Computed values

trigonal W3MoS3Se5 in P3m1, -3% uniaxial strain along [11-20] by DFT-PBEsol → calculated band gap Eg 0.33 eV